Calculated properties

crystal & space group & case & functional & result \\
\hline
orthorhombic Ni3RhSr2Sb4 & C222 & Pd dopant on a Ni site (4-fold site), 1 out of 9 & r2SCAN+SOC & mean density of states in a window of roughly ±0.4 eV centred on EF 0.572 states/eV per atom \\
rhombohedral BiCd2SbO6 & R3 & - & TM & direction-averaged hole mass mh (harmonic mean) 2.112 m₀; mixing energy relative to CdBiO3 and CdSbO3 in the R3 structure -140.2 meV/atom \\